Calculations on cleavage fracture on (10-10) planes in HfB<sub>2</sub> (P6/mmm) (AlB<sub>2</sub>-type structure, stepped cut in a 4.69 Å × 4.69 Å surface cell, in-plane angle 96°) with r²SCAN (remark: not checked against measurements; r2SCAN probably overstates the clean faces' magnetism) yield a relaxed work of separation (both faces together, for the lowest structure found in r2SCAN) of 7.56 J/m².

Calculations on cleavage fracture on (10-10) planes in Mg (P6<sub>3</sub>/mmc) (fracture between adjacent planes of atoms initially 1.83 Å apart) with PBEsol on rescaled r²SCAN geometries (remark: not checked against measurements) yield a relaxed work of separation (both faces together, in the 1×1 cell) of 1.418 J/m², a rigid work of separation (both faces together, unrelaxed) of 1.437 J/m² and a peak traction (in rigid separation, estimated at r2SCAN's peak opening) of 7.44 GPa.

With PBEsol on rescaled r²SCAN geometries, we obtain for cleavage fracture on (110) planes in TiSi (Pnma) (FeB structure type (axes b < c < a), 0.47 Å gap between the cut planes, Ti termination on both surfaces) (remark: not checked against measurements) a relaxed work of separation (both faces together, in the 1×1 cell) of 4.22 J/m², a rigid work of separation (both faces together, unrelaxed) of 4.64 J/m² and a peak traction (in rigid separation, estimated at r2SCAN's peak opening) of 31.8 GPa.

With HSE06 on r²SCAN geometries, we obtain for cleavage on the (100) plane of BaF2 (Fm-3m) (fluorite-type structure, with a stepped cut in a cell of 4.38 × 8.76 Å) (remark: not checked against measurements) a relaxed work of separation (both faces together, for the lowest structure found in r2SCAN) of 1.162 J/m².

With r²SCAN+rVV10 on r²SCAN geometries, we obtain for decohesion at a (111) layer of manganese atoms substituting for rhodium in Rh (Fm-3m) (Mn coverage 4.0 atoms nm⁻² or 1 per 4 primitive 1×1 cells, no net cell charge, cleavage through a 2.19 Å interlayer gap) (remark: not checked against measurements; r2SCAN probably overstates the clean faces' magnetism) a relaxed work of separation (both faces together) of 5.17 J/m².

Calculations on decohesion at a (0001) layer of gold atoms substituting for ruthenium in Ru (P6<sub>3</sub>/mmc) (Au coverage 3.95 atoms nm⁻² or 1 per 4 primitive 1×1 cells, no net cell charge, cleavage through a 2.13 Å interlayer gap) with r²SCAN+rVV10 on r²SCAN geometries (remark: not checked against measurements) yield a relaxed work of separation (both faces together) of 5.45 J/m².

With HSE06 on r²SCAN geometries, we obtain for cleavage fracture on (0001) planes in Ga<sub>2</sub>O<sub>3</sub> (R-3c) (α-Al2O3 structure type, two gallium-terminated surfaces, bulk layer spacing 0.60 Å at the cut) (remark: not checked against measurements) a relaxed work of separation (both faces together, in the 1×1 cell) of 2.14 J/m².

Calculations on cleavage fracture on (110) planes in BaSnO<sub>3</sub> (Pm-3m) (Pm-3m perovskite, cleavage through an atomic plane with its atoms shared between the two fracture surfaces, O termination on both) with HSE06 on r²SCAN geometries (remark: not checked against measurements; may depend on the slab's thickness) yield a relaxed work of separation (both faces together, in the 1×1 cell) of 2.62 J/m².